First-principles data

* hexagonal Sn2CoLa6 in P-62m: PET-OMat-S (machine-learned potential) bulk modulus B0 41 GPa
* triclinic Ti10ON in P-1: TASK density of states within about 0.4 eV of the Fermi energy 0.670 states/eV per atom